Hf4GaGeC2 in P-6m2 / BEEF-vdW / average DOS within approximately ±0.2 eV of the Fermi level 0.339 states/eV per atom
BaAgSi in P213, (001)-oriented surface, t_film = 13.6 Å / PBEsol / average DOS within approximately ±0.2 eV of the Fermi level 0.573 states/eV per atom
MgAg4Al2 in R-3m, (0001)-oriented surface, t_film = 20.8 Å / WC / average DOS within approximately ±0.2 eV of the Fermi level 0.277 states/eV per atom
PdSn4 in P4/nbm / HSE06 / average DOS within approximately ±0.2 eV of the Fermi level 0.406 states/eV per atom
ditantalum silicide (Ta2Si) in Pnma, (100)-oriented surface, t_film = 10.1 Å / MS-PBEl / average DOS within approximately ±0.2 eV of the Fermi level 0.627 states/eV per atom
CaLaO4 in Cm, (010)-oriented surface, t_film = 4.0 Å / PBEsol / average DOS within approximately ±0.2 eV of the Fermi level 1.041 states/eV per atom
Sc4BBrCl4 in C2/m / HSEsol / average DOS within approximately ±0.2 eV of the Fermi level 0.329 states/eV per atom
Pd2TeSe2S in P21, (100)-oriented surface, t_film = 18.3 Å / PBEsol / average DOS within approximately ±0.2 eV of the Fermi level 0.373 states/eV per atom